formula  system  theory  Au-L bond length (L bound through Cl) [Å]  Au-L bond length (L bound through C) [Å]  intrinsic atomic orbital charge on the central Au [e]  QTAIM charge on the central Au [e]
gaseous AuCl(CNMe)  CNMe: methyl isocyanide  PBE0-D3(BJ)  2.235  1.902  0.49  0.35